wurtzite AlN, interstitial Mo | r2SCAN with HSE06 band edges (remark: a lower state may be missing; an unsure finite-size correction) | zero-phonon line energy E_ZPL for capture of a hole by the defect with charge +1 2.81 eV | Franck-Condon shift d_FC for capture of a hole by a center of charge +1 0.98 eV | average vibrational quantum for hole capture by a center of charge +1 65 meV | classical nonradiative hole-trapping barrier (defect charge +1 before capture) 0.86 eV | PL band width W(300 K) for hole capture by the +1 state 0.64 eV
3C-SiC, Sr on the Si site | DFT-HSE06 | zero-phonon line for electron capture in charge state +1 1.34 eV | structural relaxation energy after a defect of charge +1 captures an electron 0.40 eV | mean phonon energy ħω for electron capture at q = +1 55 meV | lower bound to the Huang-Rhys S factor for electron capture at a centre in charge state +1 7.2 | classical barrier for nonradiative electron capture in the +1 charge state 0.55 eV | E_em (radiative e⁻ capture, initial charge +1) 0.94 eV
rhombohedral MoS2, interstitial Ta | DD-RSH-CAM (remark: a lower state may be missing; a less sure level; a charge may not be stable; this method missed its lab check on levels) | zero-phonon line for electron capture in charge state +2 0.71 eV | structural relaxation energy after a defect of charge +2 captures an electron 0.06 eV | E_em (radiative e⁻ capture, initial charge +2) 0.65 eV | PL FWHM (300 K, electron capture, initial charge +2) 0.13 eV
ordered In0.125Al0.875N [Cm], interstitial Ar, an ordered alloy | r2SCAN with HSE06 band edges (remark: the carriers may be the host's own; a lower state may be missing) | zero-phonon line for electron capture in charge state +1 2.30 eV | structural relaxation energy after a defect of charge +1 captures an electron 0.78 eV | mean phonon energy ħω for electron capture at q = +1 79 meV | classical barrier for nonradiative electron capture in the +1 charge state 0.74 eV | PL FWHM (300 K, electron capture, initial charge +1) 0.61 eV
Cu2O [Pn-3m], Sb on Cu's site | DFT-HSE06 | zero-phonon line for electron capture in charge state +1 1.41 eV | structural relaxation energy after a defect of charge +1 captures an electron 0.11 eV | mean phonon energy ħω for electron capture at q = +1 52 meV | classical barrier for nonradiative electron capture in the +1 charge state 3.68 eV | E_em (radiative e⁻ capture, initial charge +1) 1.30 eV | PL FWHM (300 K, electron capture, initial charge +1) 0.21 eV
zinc blende AlAs [F-43m], Sb on the Al site | r2SCAN with HSE06 band edges | zero-phonon line for electron capture in charge state +2 1.20 eV | structural relaxation energy after a defect of charge +2 captures an electron 0.25 eV | mean phonon energy ħω for electron capture at q = +2 33 meV | lower bound to the Huang-Rhys S factor for electron capture at a centre in charge state +2 7.5 | classical barrier for nonradiative electron capture in the +2 charge state 0.91 eV | PL FWHM (300 K, electron capture, initial charge +2) 0.28 eV
YAl3N4 [Cm], Co on the Al site, an ordered alloy, on the 2a site with 4 N neighbours at a mean 1.96 Å | r2SCAN with HSE06 band edges (remark: this method missed its lab check on levels) | zero-phonon line for electron capture in charge state 0 1.92 eV | structural relaxation energy after a defect of charge 0 captures an electron 0.57 eV | mean phonon energy ħω for electron capture at q = 0 74 meV | lower bound to the Huang-Rhys S factor for electron capture at a centre in charge state 0 7.7 | classical barrier for nonradiative electron capture in the 0 charge state 0.80 eV | PL FWHM (300 K, electron capture, initial charge 0) 0.51 eV
cubic AlP, interstitial Ni | DFT-HSE06 (remark: a lower state may be missing; this method missed its lab check on levels) | zero-phonon line for electron capture in charge state +1 1.19 eV | structural relaxation energy after a defect of charge +1 captures an electron 0.25 eV | mean phonon energy ħω for electron capture at q = +1 43 meV | lower bound to the Huang-Rhys S factor for electron capture at a centre in charge state +1 5.8 | classical barrier for nonradiative electron capture in the +1 charge state 0.90 eV | E_em (radiative e⁻ capture, initial charge +1) 0.94 eV
monoclinic Ga2O3, Sr on the Ga site, on the 4i site with 6 O neighbours at a mean 2.00 Å | DFT-HSE06 (remark: a lower state may be missing; not checked against measurements) | zero-phonon line for electron capture in charge state 0 3.32 eV | structural relaxation energy after a defect of charge 0 captures an electron 1.34 eV | mean phonon energy ħω for electron capture at q = 0 58 meV | lower bound to the Huang-Rhys S factor for electron capture at a centre in charge state 0 22.9 | classical barrier for nonradiative electron capture in the 0 charge state 0.74 eV | E_em (radiative e⁻ capture, initial charge 0) 1.99 eV
cubic Y2O3, W on the Y site, on the 8a site with 6 O neighbours at a mean 2.28 Å | r2SCAN with HSE06 band edges | zero-phonon line for electron capture in charge state +3 2.92 eV | structural relaxation energy after a defect of charge +3 captures an electron 1.04 eV | mean phonon energy ħω for electron capture at q = +3 79 meV | lower bound to the Huang-Rhys S factor for electron capture at a centre in charge state +3 13.1 | classical barrier for nonradiative electron capture in the +3 charge state 0.85 eV | PL FWHM (300 K, electron capture, initial charge +3) 0.71 eV
Dy2O3 [Ia-3], Ca on the Dy site, on the 8a site with 6 O neighbours at a mean 2.28 Å | r2SCAN with HSE06 band edges + a polaron self-interaction correction (remark: this method missed its lab check on levels) | zero-phonon line for electron capture in charge state 0 4.48 eV | structural relaxation energy after a defect of charge 0 captures an electron 1.01 eV | mean phonon energy ħω for electron capture at q = 0 45 meV | lower bound to the Huang-Rhys S factor for electron capture at a centre in charge state 0 22.4 | classical barrier for nonradiative electron capture in the 0 charge state 2.96 eV | PL FWHM (300 K, electron capture, initial charge 0) 0.60 eV
C [Fd-3m], vanadium substitutional | DFT-HSE06 (remark: this method missed its lab check on levels) | zero-phonon line energy E_ZPL for capture of a hole by the defect with charge -1 3.00 eV | Franck-Condon shift d_FC for capture of a hole by a center of charge -1 0.07 eV | vertical emission energy for radiative hole capture by the -1 state 2.93 eV | PL band width W(300 K) for hole capture by the -1 state 0.14 eV